Computed values

[r²SCAN+rVV10] ZnO(10-10) with a TaON(100) overlayer: ideal work of separation (W_sep) = 1.01 J m-2, shortest film–substrate distance = 1.91 Å, interface dipole = 0.378 eV
[r²SCAN+rVV10] MgAg(100) with a TiSi(210) overlayer: ideal work of separation (W_sep) = 1.90 J m-2, shortest film–substrate distance = 2.44 Å, contact potential Vc = 0.206 eV